Computed values

MgZn5Sc3As6 (space group No. 146) was studied in PBEsol, where its formation energy equals -0.54 eV per atom.

Within MS1, the (010) face of MgZn3SSe3 (space group No. 8) (thickness t = 10.0 Å) is found to have an electron affinity of 3.38 eV.

Within MS0, SiGeC4N8 (space group No. 215) is found to have a volume of 21.7 Å³ per atom.

Within r2SCAN, BaSr3Au8Al4Sn4 (space group I4mm) (remark: doubtful: the k-mesh, or the interpolation on it, may be too coarse) is found to have a lattice constant a of 6.521 Å and a lattice constant c of 22.04 Å.

Within CHGNet 0.3.0 (machine-learned potential), the (100) face of ErRu2Si2 (space group No. 139) (thickness t = 6.2 Å) is found to have a surface energy of 1.14 J/m².

Within r2SCAN, Cd4Au4In3Sn (space group No. 215) is found to have a formation energy of -0.25 eV per atom.

Within HSE06, a neutral chlorine monovacancy in a sheet of cobalt trichloride (32-atom supercell) (remark: doubtful) is found to have a theoretical widest gap near the Fermi level of 0.923 eV.

The (101) surface of HfV2Ga4 (space group I4/mmm) (8.0 Å film) was studied in r2SCAN, where its density of states within about 0.2 eV of the Fermi level equals 0.704 states/eV per atom.

Within PET-OMAD-S (machine-learned potential), the (010) face of Ba3Pd2Ga2 (space group No. 71) (thickness t = 9.8 Å) is found to have a surface energy of 0.48 J/m².

Within r2SCAN, the (110) face of MgRuIrSn (space group No. 216) (thickness t = 4.4 Å) is found to have a surface energy of 1.70 J/m².

Within PBEsol+D3(BJ), a sheet of AgSCO3F3 (space group R-3) (1 layer) is found to have an electron affinity of 3.48 eV.

Within rigid-ion Morse (force field), Mg2ZnNiO4 (space group No. 65) (remark: not the ground state) is found to have a volume of 9.3 Å³ per atom.